According to r2SCAN+DMFT at 600 K with a fixed double counting, paramagnetic, with an assumed rate for phonons, Fe3PdAs8 (P2/m) (remark: with mostly assumed scattering) has a resistivity at 600 K by DMFT of 263 μΩ cm. According to r2SCAN+DMFT at 600 K with a fixed double counting, paramagnetic, with an assumed rate for phonons, Th11Fe12C18 (I-43m) (double counting: fixed, bands: r2scan, kelvin: 600) has a resistivity at 600 K by DMFT of 177 μΩ cm and a paramagnet's Seebeck coefficient at 600 K by DMFT of -4 μV/K. At the r2SCAN+DMFT at 600 K with a fixed double counting, paramagnetic, with an assumed rate for phonons level, Ti2Fe7Al2Si (Immm) (double counting: fixed, bands: r2scan, kelvin: 600) (remark: with mostly assumed scattering) shows a resistivity at 600 K by DMFT of 1311 μΩ cm and a Seebeck coefficient at 600 K by DMFT of 35 μV/K. At the r2SCAN+DMFT at 600 K with a fixed double counting, paramagnetic, with an assumed rate for phonons level, Ta2Co21B6 (Fm-3m) (double counting: fixed, bands: r2scan, kelvin: 600) shows a resistivity at 600 K by DMFT of 88 μΩ cm. At the r2SCAN+DMFT at 600 K, paramagnetic, with an assumed rate for phonons level, V4O5 (I4/m) (double counting: following, bands: r2scan, kelvin: 600) shows a resistivity at 600 K by DMFT of 320 μΩ cm and a Seebeck coefficient at 600 K by DMFT of 44 μV/K. At the r2SCAN+DMFT at 600 K with a fixed double counting, paramagnetic, with an assumed rate for phonons level, Ta2Co13Ni8B6 (Fm-3m) (double counting: fixed, bands: r2scan, kelvin: 600) shows a resistivity at 600 K by DMFT of 95 μΩ cm. According to r2SCAN+DMFT at 600 K with a fixed double counting, paramagnetic, with an assumed rate for phonons, MnFe (P4/mmm) (double counting: fixed, bands: r2scan, kelvin: 600) has a resistivity at 600 K by DMFT of 63 μΩ cm and a Seebeck coefficient at 600 K by DMFT of 0.0 μV/K. At the r2SCAN+DMFT at 600 K, paramagnetic, with an assumed rate for phonons level, Ni4O5 (I4/m) (double counting: following, bands: r2scan, kelvin: 600) shows a resistivity at 600 K by DMFT of 233 μΩ cm.